compound	space group	system	method	remark	result
Ti₂N	P4₂/mnm	Co-on-Ti substitution, chemical-potential range limited by precipitation of the pure elements or by vacancies forming spontaneously, without other compounds as competing phases	DFT (r2SCAN)	not checked against measurements	solution energy (Ti-rich, Co from bulk Co) 2.61 eV; solution energy (N-rich, Co from bulk Co) 0.41 eV
a free-standing (001) film of 6 cation layers cut from polar orthorhombic (Pca21) ZrO2	-	polar axis c, 1×2 cell, with 2 × (OH⁻ added on the positive face and H⁺ added on the negative face), doped with 2 N for O and 1 O vacancy per 53 Å² cell, dopants in the outermost cation layer at the polarization's negative face	one-shot HSE06 on r²SCAN+rVV10 orbitals and geometries	the same calculation in r2SCAN+rVV10 missed its lab check; the doped film is only metastable with the dopants in the middle	segregation energy from the film's middle (negative if favorable) -1.096 eV per N
cubic Y2O3	Ia-3	Ti on Y's site, on the 8a site with 6 O neighbours at a mean 2.28 Å	DD-RSH-CAM	this method missed its lab check on levels	zero phonon line (hole capture at charge 0) 4.29 eV; relaxation energy (hole capture at charge 0) 1.41 eV; mean phonon energy (hole capture at charge 0) 65 meV; lower bound on the Huang Rhys factor (hole capture at charge 0) 21.7; classical barrier to nonradiative capture (hole capture at charge 0) 1.47 eV; emission peak if radiative (hole capture at charge 0) 2.88 eV
amorphous phase of In-Ga-Zn-O with 2:3:1 cation stoichiometry	-	O atom (bonded to 3 Ga; 2.69 Å from the defect) at an O vacancy holding one H (charge -1; as H on metal; the missing O was bonded to 1 In and 2 Ga; nearest metals Ga at 2.0 Å, In at 2.1 Å, Ga at 2.2 Å, Ga at 2.6 Å and Ga at 3.4 Å)	LAK on r²SCAN geometries	such values missed their lab check; a learned potential made the glass; it may ionize in a larger cell; metals trap two of the electrons, and in HSE06 such forms are almost never as stable as charge +1	quadrupole coupling C_Q of ¹⁷O 5.00 MHz
clean RuAl(110)	-	O atom (in Cl3MoO; bonded to Mo, and to Al of the surface) of reacted MoOCl4 (split into Cl3MoO (on Al and Ru) and Cl (on Al and Ru)), adsorption density 1.00 nm⁻²	PBEsol ΔSCF on r²SCAN+rVV10 geometries	its lab check passed, but had no case like this; other products may be lower	core-level O 1s binding energy (from the Fermi level, calibrated to one measured line) 530.18 eV
surface reaction SiH₂Cl₂_ads → SiH₂Cl_ads + Cl_ads on single-crystal Cu(111)	-	-	rev-vdW-DF2	not checked against measurements	reaction energy (each species adsorbed separately) -0.44 eV
HfCp2Cl2 adsorbed on amorphous HfO2 with 6.7 OH per nm²	-	molecular adsorption, coverage 0.84 nm⁻²	rev-vdW-DF2//r²SCAN+rVV10	not checked against measurements; one small patch, and a learned potential made the glass	adsorption energy (negative if bound) -1.17 eV
layered hexagonal (held flat) GaN with Zn on 4.17% of the cation sites and Ta on 2.08% of the cation sites	-	stress-free, one quasi-random Ga45Zn2TaN48 cell	DFT-LDA	not checked against measurements	lattice constant a 3.285 Å; lattice constant c 4.686 Å
amorphous In-Ga-Zn oxide (In:Ga:Zn = 1:1:2)	-	Ga atom (neighbours O at 1.80, 1.81, 1.84 and 1.93 Å; nearest metal Zn at 3.07 Å; 4.36 Å from the defect) at an O vacancy (charge +1; the missing O was bonded to 2 Ga and 1 Zn; nearest metals Ga at 1.7 Å, Ga at 2.2 Å, Ga at 3.1 Å, Zn at 3.3 Å and Zn at 3.4 Å)	LAK on r²SCAN geometries	a learned potential made the glass; this form is never the stable one in HSE06	net s spin on the atom (in its PAW sphere) 0.004 electrons; net p spin on the atom (in its PAW sphere) 0.005 electrons; net d spin on the atom (in its PAW sphere) 0.002 electrons
the reaction MoHOF3* → MoOF3* + H* on Mo(110)	-	-	rev-vdW-DF2	-	Mo-H distance in the transition state (breaking bond) 2.33 Å; magnitude of the transition state's imaginary frequency (rigid slab) 535 cm-1; net Bader charge on the adsorbate in the transition state -2.04 e; zero-point correction to the forward barrier -0.07 eV
AlH₂F* on Al-terminated Al₃Ti(110)	-	-	r²SCAN+rVV10//rev-vdW-DF2	the same calculation in rev-vdW-DF2 missed its lab check	adsorption energy (negative if bound) -2.11 eV; formation energy (against Al(s), HF(g) and H2(g)) -2.44 eV
bare Ru(0001)	-	HfCl4 adsorbed on a full inhibitor layer of CF3COOH (bound by CF3COOH → C2O2F3* + ½ H2; 6.3 per nm²), less one molecule per cell,, 1.57 nm² cell	rev-vdW-DF2//r²SCAN+rVV10	not checked against measurements	molecular adsorption energy (negative if bound) -0.26 eV
the reaction SiClF2* → SiF2* + Cl* on Si-terminated IrSi(011) (axes b < a < c)	-	-	rev-vdW-DF2	this method missed its lab check	activation barrier from the adsorbed reactant 0.04 eV
wurtzite Zn0.67Mg0.33O with Se on 8.33% of the anion sites	-	stress-free, one quasi-random Zn32Mg16O44Se4 cell, single domain	DFT (r2SCAN)	not checked against measurements	piezoelectric constant e33 1.32 C/m²; piezoelectric constant e31 -0.55 C/m²; piezoelectric constant e15 -0.43 C/m²; piezoelectric constant e31,f of a clamped film -1.21 C/m²
NiAl	Pm-3m	step along [011] on the Al-ended (100) surface, unreconstructed, one layer high, from the vicinal (5 -1 1) surface with terraces 10.1 Å wide, third lowest-energy edge termination in PBEsol at midway chemical potentials, whose least coordinated atom is Al with 4 neighbours, with 1 more Al atom per period than the crystal and its terraces would have, for the Al atom with 8 neighbours within 2.98 Å	DFT (PBEsol)	-	outward displacement from the bulk site (normal to the vicinal surface) -0.10 Å; mean change in its bond lengths from the bulk -0.6 %
TiO₂ (anatase, 8 f.u.) with N on 1 of the O sites and 1 H in interstitial positions	-	lowest-energy configuration found, relaxed at zero stress, space group Cm, ideal anatase axes a ≤ b, single domain, clamped, 0 K	r²SCAN+rVV10 with PBEsol's Born charges and ε∞	this method missed its lab check	mean static permittivity 47.3; static permittivity along a 53.1; static permittivity along b 61.2; static permittivity along c 27.7